First-principles data

Formula, Space group, System, Method, Remark, Result
rhombohedral yttrium oxide fluoride, -, Si at the F position (Si(F)), DD-RSH-CAM, this charge state isn't settled, "distance between Si and its nearest neighbor O in the -1 charge state 1.88 angstrom; Δr(Si) from the lattice site, q = -1 1.71 angstrom; distance between Si and its nearest neighbor Y in the -2 charge state 2.51 angstrom; Δr(Si) from the lattice site, q = -2 0.29 angstrom; distance between Si and its nearest neighbor Y in the -3 charge state 2.54 angstrom; Δr(Si) from the lattice site, q = -3 1.53 angstrom"
InGaZnO4 (indium gallium zinc oxide), "P2/m, #10", "pair made of F at the O position and Li at the Zn position (F(O)–Li(Zn)), cation-ordered cell, minimum-energy defect configuration for every charge state", HSEsol, the supercell may bias an open shell's anisotropy; not checked against measurements, "change in formation energy per unit tensile biaxial strain in the (001) plane for charge state +2 with the Fermi level at the valence band maximum 62 meV/%; strain derivative of the defect formation energy under uniaxial tension along [100], charge state +2, Fermi level at the VBM -5 meV/%"
amorphous Si3N4 surface with 4.3 NH2 nm⁻² and 4.3 NH nm⁻², -, "reaction Ru(tmm)(CO)3 → Ru(tmm)(CO)2* + CO (Ru(tmm)(CO)3 = tricarbonyl(trimethylenemethane)ruthenium) at a full inhibitor layer of benzotriazole (bound by benzotriazole + NH2* → C6H4N3* + NH3; 3.4 per nm²), less one molecule per cell,, supercell area 1.16 nm², p_gas = 10 Pa", transition-state theory on r2SCAN+rVV10, not checked against measurements; an unconfirmed saddle; its edge-sharing tetrahedra may be unusually reactive; one patch of a glass that a learned potential made; the slab has a lower form; with estimated vibrations, "Arrhenius activation energy Ea with the adsorbed state as initial state, T = 250 °C 1.90 eV; log10 of the first-order pre-exponential factor for reaction of the adsorbed species in s⁻¹ at 250 °C 13.5; log10 of the rate constant from the adsorbed state in s⁻¹ at 250 °C -4.8; log10(k_−1/s⁻¹) for the reverse step at 250 °C 6.4; log10 of the reactive sticking coefficient at 250 °C -16.3"
bare Cu(111) substrate, -, "ordered monolayer of the thiol C11H22S (R-SH → RS* + ½ H2, R = undec-10-enyl), areal density 3.64 nm⁻², 1-molecule supercell", r2SCAN+rVV10 on rev-vdW-DF2 geometries, not checked against measurements; without the metal adatoms that real thiolates bind, monolayer formation energy per molecule from the uncoated substrate and the vapor (negative values favorable) -2.25 eV
pristine TiN(100), -, "reaction [C4H9O3P]H* + Ru(EtCp)(dmpd) → [C4H9O3P]Ru(EtCp)* + Hdmpd (Ru(EtCp)(dmpd) = (2,4-dimethylpentadienyl)(ethylcyclopentadienyl)ruthenium) at a full inhibitor layer of butylphosphonic acid (bound by BuPO3H2 → PC4H10O3* + ½ H2; 5.6 per nm²), 1.78 nm² supercell", r2SCAN+rVV10, "not checked against measurements; from a constrained structure, not a true saddle", transition-state energy relative to the separated reactants 8.29 eV
a-In-Ga-O (cation ratio In:Ga = 1:1), -, "O atom (bonded to 3 In and 1 Ga; 3.94 Å from the defect) at an O vacancy (charge +2; the missing O was bonded to 2 In and 1 Ga; nearest metals In at 2.1 Å, In at 2.7 Å, Ga at 3.0 Å, Ga at 3.1 Å and Ga at 3.2 Å)", HSE06 on r2SCAN geometries, such values missed their lab check; a learned potential made the glass; includes a lasting rearrangement of the glass, ¹⁷O quadrupole coupling C_Q (eQV_zz/h) 1.78 MHz
gaseous OsF3, -, name: osmium trifluoride, B2GP-PLYP-D3(BJ)//ωB97X-D3(BJ), "not checked against measurements; includes a large, rough spin-orbit shift; not a one-electron transition, so may not be a spectrum's first strong band", vertical detachment energy of the anion 3.02 eV
CH3C(C)CH* dissociation to CH3CC* + CH* on TaSi2(10-12)-Si, -, -, harmonic transition-state theory on RPBE//rev-vdW-DF2, -, log10 of the forward rate constant in s⁻¹ at 200 °C -4.2; log10 of the forward rate constant in s⁻¹ at 300 °C -1.2; log10 of the forward rate constant in s⁻¹ at 400 °C 0.9; log10 of the reverse reaction rate per site in s⁻¹ at unit coverages and 300 °C 1.9
SiH3F/Ir(211), -, -, optB88-vdW//rev-vdW-DF2, "the same calculation in rev-vdW-DF2 missed its lab check on binding energies; some starts fell apart, so it may be short-lived", Gibbs adsorption energy within the harmonic approximation at 200 °C and 10 Pa 0.65 eV; Gibbs adsorption energy within the harmonic approximation at 300 °C and 10 Pa 0.86 eV; Gibbs adsorption energy within the harmonic approximation at 400 °C and 10 Pa 1.06 eV
gas-phase reaction Hf(CH3)2Cp2 + B(OH)(OSiH3)2 → Hf(OB(OSiH3)2)(CH3)2Cp + CpH, -, second reactant: a molecular model of boron's hydroxyl; surface modeled: silica, transition-state theory with Eckart tunneling on PW6B95-D3(BJ)//ωB97X-D3(BJ), "not checked against measurements; part of the path wasn't followed, so the barrier may be higher", log₁₀ of the rate coefficient in cm³ molecule⁻¹ s⁻¹ at 100 °C in the high-pressure limit -28.2; log₁₀ of the rate coefficient in cm³ molecule⁻¹ s⁻¹ at 200 °C in the high-pressure limit -25.7; log₁₀ of the rate coefficient in cm³ molecule⁻¹ s⁻¹ at 300 °C in the high-pressure limit -24.1; log₁₀ of the rate coefficient in cm³ molecule⁻¹ s⁻¹ at 400 °C in the high-pressure limit -22.9
amorphous In-Ga-Zn-O (In:Ga:Zn = 3:1:2), -, "In atom (bonded to 6 O; 3.66 Å from the defect) at an O vacancy holding one H (charge +1; as H on metal; the missing O was bonded to 1 In, 1 Ga and 2 Zn; nearest metals Zn at 2.0 Å, Zn at 2.0 Å, In at 2.5 Å, Ga at 2.9 Å and Ga at 3.2 Å)", LAK on r2SCAN geometries, "such values missed their lab check, which had only other elements; a learned potential made the glass", indium-115 quadrupolar coupling C_Q 279 MHz
h-boron nitride, -, Ni at the B position (Ni(B)), r2SCAN+rVV10, -, QTAIM charge of the Ni atom with the defect in the -1 charge state 1.00 e; QTAIM charge of the Ni atom with the defect in the -2 charge state 0.76 e
the asymmetric 38.8° grain boundary (-8 -11 10)/(16 -5 -2) (Σ95) in L12 Al3Sc, -, -, r²SCAN, -, radius of the largest sphere containing no nuclei 2.40 angstrom
an isolated pair of neutral Ga and Br atoms, -, "lowest electronic state found, head-on collision, by centre-of-mass energy", scalar-relativistic PBE0, not checked against measurements, minimum approach distance at an energy of 1000 eV 0.595 angstrom; minimum approach distance at an energy of 3000 eV 0.414 angstrom
HfO2/SiO2 on Si(001) (model 2), -, O atom (bonded to 2 Si at 1.60 to 1.61 Å with an angle of 140°; 1.9 Å into the amorphous SiO2 from the SiO2/HfO2 interface nearest the channel's upper face) in a stack, HSE06 ΔSCF, atoms' shifts narrowly missed their lab check; one small model of the interface, ΔEB(O 1s) relative to the average inside the amorphous SiO2 on the upper channel face 0.18 eV
one Ga atom on free-standing pristine monolayer 1T-SnS2, -, -, RPBE on r2SCAN+rVV10 geometries, not checked against measurements; a trap on the path costs more to leave, through-sheet diffusion barrier from where the atom lands 2.96 eV
HfZrO4 (hafnium zirconate), "Pc, #7", "pair made of F at the O position and an O vacancy (F(O)–V(O)), polar orthorhombic phase, Hf and Zr in alternate (001) planes, charge 0, spin 1/2, on the O site with 2 Hf and 1 Zr at a mean 2.11 Å and the O site with 2 Hf and 2 Zr at a mean 2.19 Å, about C1 symmetry, nucleus: O with 2 Hf at 2.03 to 2.13 Å and 1 Zr at 2.17 Å, 5.0 Å from the atom with the most spin", HSE, -, isotropic part of the ¹⁷O hyperfine tensor -4.61 MHz; anisotropic ¹⁷O hyperfine coupling constant b (A∥ = a + 2b) -0.91 MHz; ¹⁷O nuclear quadrupole coupling e²Qq/h 1.60 MHz; electric field gradient asymmetry parameter 0.48; Voronoi atomic spin population ρ 0.007 electrons; atomic s spin population ρs (PAW sphere) 0.001 electrons
zincblende aluminum monophosphide, -, Be at the Al position (Be(Al)), HSE, not checked against measurements, maximum stable charge state 0.00 e; lowest thermodynamically stable charge state -1 e
ScSi (scandium monosilicide), "Cmcm, #63", Sc–vacancy pair on the Si sublattice, r²SCAN, not checked against measurements; uses lower magnetic states in which it wasn't relaxed, "ΔVm along a 16.3 Å3; Vineyard prefactor for migration along a 8.1 THz; imaginary mode frequency at the transition state (absolute value), hop along a 2.6 THz"
AlH(CH3)2Cl* + Rh(PF3)2* → Rh(CH3)(PF3)2* + AlH(CH3)Cl* on RhAl(110) (Al/Rh termination), -, -, rev-vdW-DF2, this method puts whole depositions too far uphill; a bond is so stretched that an adsorbate may be little more than its pieces, reaction energy for separately adsorbed reactants and products 0.41 eV
the aqueous cleavage of the Si-N bond of Si(NH2)2F-NHSiH3 (a cluster model of silicon nitride) by HF, -, "6 further explicit waters, etchant at 1 mol/L, an alternative to the lowest path found, associative path", ωB97M-V/SMD//B3LYP-D4, this method missed its lab check; ωB97M-V's Si-N barriers are far below those from measured etch rates, "effective activation Gibbs energy at 25 °C (maximum rise above the lowest preceding minimum, reactants included) 53.0 kJ mol⁻¹"
reaction CrI3(g) + e⁻ → CrI2(g) + I⁻(g), -, -, ωB97M-V//ωB97X-D3(BJ), not checked against measurements, 0 K thermochemical threshold energy -1.65 eV
a-In-Zn-O (cation ratio In:Zn = 1:1), -, "O atom (bonded to 1 In and 3 Zn at 1.95 to 2.11 Å), pristine, quenched model 4", HSE06 on r2SCAN geometries, such values missed their lab check; a learned potential made the glass, ¹⁷O quadrupole coupling C_Q (eQV_zz/h) -2.61 MHz
the product complex of the gas-phase ligand exchange InF3 + Al(CH3)2Cl → InClF2 + Al(CH3)2F, -, singlet, r2SCAN-D4//ωB97X-D3(BJ), not checked against measurements, enthalpy relative to the separated reactants at 298 K -274.1 kJ mol⁻¹